Simulation summary

Ce2Ni2Sn(010) in Immm, orthorhombic, film thickness 11.5 Å / PBEsol / net moment 0.21 μB/atom
SrMnPdAs2(100) in I-4m2, tetragonal, film thickness 6.2 Å / PBEsol / net moment 0.53 μB/atom